Calculated properties

P42/nmc-phase HfO₂ whose cation sites are 12.5% Bi and whose O sites are 3.12% vacant, the vacancies compensating the dopant, no applied stress, one SQS realization with cell contents Hf₂₈Bi₄O₆₂ by PBEsol (remark: not checked against measurements; the tetragonal cell is distorted, and is tetragonal only on average) -> shortest edge of the pseudocubic cell 5.110 Å, middle edge of the pseudocubic cell 5.113 Å, longest edge of the pseudocubic cell 5.190 Å
tetragonal Hf₀.₅Zr₀.₅O₂ in P42/nmc with La at 3.12% and Y at 3.12% of the cation sites and O vacancies at 1.56% of the O sites for charge neutrality, no applied stress, one SQS realization with cell contents Hf₁₅Zr₁₅LaYO₆₃ by HSE06 (remark: not checked against measurements; the tetragonal cell is distorted, and is tetragonal only on average) -> shortest edge of the pseudocubic cell 5.101 Å, middle edge of the pseudocubic cell 5.109 Å, longest edge of the pseudocubic cell 5.218 Å
scandium-doped HfO₂, antipolar orthorhombic phase (Pbca), 12.5% of cation sites doped, 3.12% of oxygen sites vacant as compensation, no applied stress, one SQS realization with cell contents Hf₂₈Sc₄O₆₂ by r2SCAN+rVV10 (remark: not checked against measurements) -> shortest edge of the pseudocubic cell 5.001 Å, middle edge of the pseudocubic cell 5.065 Å, longest edge of the pseudocubic cell 5.206 Å
tetragonal (P42/nmc) HfO2 with Al on 3.12% of the cation sites and Ta on 3.12% of the cation sites, stress-free, one quasi-random Hf30AlTaO64 cell by r2SCAN+rVV10 (remark: not checked against measurements; the tetragonal cell is distorted, and is tetragonal only on average) -> shortest edge of the pseudocubic cell 5.040 Å, middle edge of the pseudocubic cell 5.053 Å, longest edge of the pseudocubic cell 5.201 Å
tetragonal (P42/nmc) ZrO2 with uncompensated vacancies on 1.56% of the O sites, stress-free, Zr32O63 cell by r²SCAN (remark: not checked against measurements) -> shortest edge of the pseudocubic cell 5.090 Å, middle edge of the pseudocubic cell 5.090 Å, longest edge of the pseudocubic cell 5.220 Å
Ge-substituted Pbca Hf₀.₅Zr₀.₅O₂ (antipolar orthorhombic), Ge/(all cations) = 6.25%, coherent with the (001) plane of the polar phase at 0% biaxial strain, in its own most stable orientation, one SQS supercell (Hf₁₅Zr₁₅Ge₂O₆₄) by r2SCAN+rVV10 (remark: not checked against measurements) -> shortest edge of the pseudocubic cell 4.987 Å, middle edge of the pseudocubic cell 5.018 Å, longest edge of the pseudocubic cell 5.278 Å
P42/nmc-phase HfO₂ whose cation sites are 6.25% Nd and whose O sites are 1.56% vacant, the vacancies compensating the dopant, coherent with the (111) plane of the polar phase at -2% biaxial strain, in its own most stable orientation, one SQS supercell (Hf₃₀Nd₂O₆₃) by PBEsol (remark: not checked against measurements; the tetragonal cell is distorted, and is tetragonal only on average) -> shortest edge of the pseudocubic cell 5.075 Å, middle edge of the pseudocubic cell 5.084 Å, longest edge of the pseudocubic cell 5.149 Å
P42/nmc-phase Hf₀.₅Zr₀.₅O₂ whose cation sites are 18.8% Yb and whose O sites are 4.69% vacant, the vacancies compensating the dopant, no applied stress, one SQS realization with cell contents Hf₁₃Zr₁₃Yb₆O₆₁ by r2SCAN+rVV10 (remark: not checked against measurements; nearer to cubic than to tetragonal) -> shortest edge of the pseudocubic cell 5.110 Å, middle edge of the pseudocubic cell 5.117 Å, longest edge of the pseudocubic cell 5.124 Å
titanium-doped Hf₀.₅Zr₀.₅O₂ in the polar Pca2_1 phase, Ti on 6.25% of cation sites, coherent with the (001) plane of the polar phase at -1% biaxial strain, in its own most stable orientation, one SQS supercell (Hf₁₅Zr₁₅Ti₂O₆₄) by r²SCAN (remark: not checked against measurements) -> shortest edge of the pseudocubic cell 4.980 Å, middle edge of the pseudocubic cell 5.093 Å, longest edge of the pseudocubic cell 5.212 Å
Si-doped tetragonal ZrO₂ (P42/nmc) with 6.25% of the cation sites substituted, coherent with the (111) plane of the polar phase at +1% biaxial strain, in its own most stable orientation, one SQS supercell (Zr₃₀Si₂O₆₄) by PBEsol (remark: not checked against measurements; the tetragonal cell is distorted, and is tetragonal only on average) -> shortest edge of the pseudocubic cell 5.052 Å, middle edge of the pseudocubic cell 5.101 Å, longest edge of the pseudocubic cell 5.200 Å
Ni-doped m-ZrO₂ (P21/c), 9.38 cat% Ni, with 4.69% compensating O vacancies, no applied stress, one SQS realization with cell contents Zr₂₉Ni₃O₆₁ by r²SCAN (remark: not checked against measurements) -> shortest edge of the pseudocubic cell 5.159 Å, middle edge of the pseudocubic cell 5.181 Å, longest edge of the pseudocubic cell 5.324 Å
Sc-doped m-Hf₀.₅Zr₀.₅O₂ (P21/c), 6.25 cat% Sc, with 1.56% compensating O vacancies, no applied stress, one SQS realization with cell contents Hf₁₅Zr₁₅Sc₂O₆₃ by PBEsol (remark: not checked against measurements) -> shortest edge of the pseudocubic cell 5.120 Å, middle edge of the pseudocubic cell 5.181 Å, longest edge of the pseudocubic cell 5.286 Å
Sr-substituted polar orthorhombic ZrO₂ with Sr on 3.12% of cation sites and 1.56% of the O sites vacant to compensate it, coherent with the (001) plane of the polar phase at +1% biaxial strain, in its own most stable orientation, one SQS supercell (Zr₃₁SrO₆₃) by PBEsol (remark: not checked against measurements) -> shortest edge of the pseudocubic cell 5.032 Å, middle edge of the pseudocubic cell 5.106 Å, longest edge of the pseudocubic cell 5.319 Å
m-phase ZrO₂ (P21/c) containing gallium at 3.12% and niobium at 3.12% of all cations, no applied stress, one SQS realization with cell contents Zr₃₀GaNbO₆₄ by r2SCAN+rVV10 (remark: not checked against measurements) -> shortest edge of the pseudocubic cell 5.117 Å, middle edge of the pseudocubic cell 5.207 Å, longest edge of the pseudocubic cell 5.295 Å
cerium-doped ZrO₂ in the polar Pca2_1 phase, Ce on 6.25% of cation sites, coherent with the (001) plane of the polar phase at -3% biaxial strain, in its own most stable orientation, one SQS supercell (Zr₃₀Ce₂O₆₄) by PBEsol (remark: not checked against measurements) -> shortest edge of the pseudocubic cell 4.925 Å, middle edge of the pseudocubic cell 5.115 Å, longest edge of the pseudocubic cell 5.335 Å
P42/nmc-phase Hf₀.₅Zr₀.₅O₂ whose cation sites are 3.12% Cd and whose O sites are 1.56% vacant, the vacancies compensating the dopant, no applied stress, one SQS realization with cell contents Zr₁₆Hf₁₅CdO₆₃ by HSE06 (remark: not checked against measurements) -> shortest edge of the pseudocubic cell 5.077 Å, middle edge of the pseudocubic cell 5.078 Å, longest edge of the pseudocubic cell 5.191 Å
Al/Ce co-doped ZrO₂ (6.25/3.12 cat.%, antipolar o-phase, Pbca) with 1.56% of its O sites vacant for charge balance, no applied stress, one SQS realization with cell contents Zr₂₉Al₂CeO₆₃ by r²SCAN (remark: not checked against measurements) -> shortest edge of the pseudocubic cell 5.052 Å, middle edge of the pseudocubic cell 5.099 Å, longest edge of the pseudocubic cell 5.243 Å
tetragonal HfO₂ in P42/nmc with Gd at 6.25% and Ti at 3.12% of the cation sites and O vacancies at 1.56% of the O sites for charge neutrality, no applied stress, one SQS realization with cell contents Hf₂₉Gd₂TiO₆₃ by r²SCAN (remark: not checked against measurements) -> shortest edge of the pseudocubic cell 5.089 Å, middle edge of the pseudocubic cell 5.093 Å, longest edge of the pseudocubic cell 5.187 Å
tetragonal (P42/nmc) HfO2 with Ti on 12.5% of the cation sites, clamped to the polar phase's (001) plane at +2% biaxial strain, in its own lowest orientation, one quasi-random Hf28Ti4O64 cell by PBEsol (remark: not checked against measurements; the tetragonal cell is distorted, and is tetragonal only on average) -> shortest edge of the pseudocubic cell 5.007 Å, middle edge of the pseudocubic cell 5.077 Å, longest edge of the pseudocubic cell 5.312 Å
La-doped m-HfO₂ (P21/c), 12.5 cat% La, with 3.12% compensating O vacancies, coherent with the (111) plane of the polar phase at +2% biaxial strain, in its own most stable orientation, one SQS supercell (Hf₂₈La₄O₆₂) by r2SCAN+rVV10 (remark: not checked against measurements) -> shortest edge of the pseudocubic cell 5.042 Å, middle edge of the pseudocubic cell 5.179 Å, longest edge of the pseudocubic cell 5.341 Å
P42/nmc-phase HfO₂ whose cation sites are 12.5% Lu and whose O sites are 3.12% vacant, the vacancies compensating the dopant, no applied stress, one SQS realization with cell contents Hf₂₈Lu₄O₆₂ by r²SCAN (remark: not checked against measurements; the tetragonal cell is distorted, and is tetragonal only on average) -> shortest edge of the pseudocubic cell 5.117 Å, middle edge of the pseudocubic cell 5.125 Å, longest edge of the pseudocubic cell 5.130 Å
monoclinic (P21/c) HfO2 with Te on 3.12% of the cation sites, stress-free, one quasi-random Hf31TeO64 cell by LDA (remark: not checked against measurements) -> shortest edge of the pseudocubic cell 5.061 Å, middle edge of the pseudocubic cell 5.144 Å, longest edge of the pseudocubic cell 5.233 Å
ZrO₂ with the monoclinic P21/c structure and 3.12% cationic substitution by Ti, no applied stress, one SQS realization with cell contents Zr₃₁TiO₆₄ by r2SCAN+rVV10 (remark: not checked against measurements) -> shortest edge of the pseudocubic cell 5.118 Å, middle edge of the pseudocubic cell 5.221 Å, longest edge of the pseudocubic cell 5.285 Å
monoclinic P21/c HfO₂ with Ce replacing 12.5% of the cations, the Ce filling neighbouring cation planes one after another, normal to the polar phase's c axis, σ = 0, Hf₂₈Ce₄O₆₄ supercell by LDA -> shortest edge of the pseudocubic cell 5.101 Å, middle edge of the pseudocubic cell 5.195 Å, longest edge of the pseudocubic cell 5.256 Å